[r2SCAN] BaHfCuAs3 (Cmcm): g(EF) = 0.17 per eV per atom
[r2SCAN] Y2Pd3Ga5 (Ibam): g(EF) = 0.45 per eV per atom
[r2SCAN] SrRuRhP2 (I-4m2): g(EF) = 0.30 per eV per atom
[r2SCAN] SRO (C222_1): g(EF) = 0.32 per eV per atom
[r2SCAN] MgNi4Sn5 (C2/m): g(EF) = 0.36 per eV per atom
[r2SCAN] Ca2Pd2Sn3 (C2/m): g(EF) = 0.41 per eV per atom
[r2SCAN] YTi2Ga4 (I4/mmm): g(EF) = 0.51 per eV per atom
[r2SCAN] Hf2ZrTiN (P4/mmm): g(EF) = 0.97 per eV per atom
[r2SCAN] WCr2Al (Imm2): g(EF) = 0.032 per eV per atom
[r2SCAN+U] RaCuOsO5 (C2/c): g(EF) = 0.19 per eV per atom
[r2SCAN] SrBiOsO6 (P-31c): g(EF) = 0.43 per eV per atom
[r2SCAN+U] Sr2YMn2O7 (P2_1/m): g(EF) = 0.078 per eV per atom